Task: estimate the CCSD(T) with measured sublimation enthalpies and rev-vdW-DF2's formation energy of the solid result for the reaction 2 MoOCl4(g) + 2 SiH4(g) → MoSi2(s) + MoO2Cl2(g) + 3 Cl2(g) + 4 H2(g).
Answer: reaction enthalpy ΔH at T = 298 K 2.81 eV

Task: estimate the ωB97M(2) with measured sublimation enthalpies result for the reaction Ni(iPr-dad)2(g) + 10/3 (CH3)2NNH2(g) → Ni(s) + 32/3 CH3NCH2(g) + 4/3 CH4(g) (iPr-dad: 1,4-diisopropyl-1,4-diazabutadiene) (remark: the same calculation in ωB97M-V missed its lab check).
Answer: reaction enthalpy ΔH at T = 298 K 5.33 eV